First-principles data

compound & space group & functional & result \\
\hline
Ga3InCu4Ca2 & P-4m2 & r2SCAN & interband ε2 (3 eV) 4.8; interband ε2 (5 eV) 5.7 \\
Sr2AgOsO6 & P-1 & r2SCAN & net spin moment (with spin-orbit coupling) 0.94 μB per formula unit \\